As dangling bond (backed by two Ga and one As) with S in place of the As near the interface of Al2O3 on As-terminated GaAs(001), 1.2 Å inside GaAs from interface 2, where its bottom As-terminated (001) surface meets Al<sub>2</sub>O<sub>3</sub> | TASK (remark: one site in one model; the same calculation in HSE06 missed its lab check) | E(0/-1) − E<sub>V</sub>, with E<sub>V</sub> of GaAs: 0.60 eV | E(-1/-2) − E<sub>V</sub>, with E<sub>V</sub> of GaAs: 1.01 eV